{"compound": "Cl at the Σ11 (113)[1-10] symmetric tilt grain boundary in bcc Mo", "system": "one solute atom per 0.99 nm²", "method": "r2SCAN", "remark": "this method missed its lab check", "segregation energy from a substitutional site in bulk Mo (negative if bound) (most stable site) [eV]": -2.59}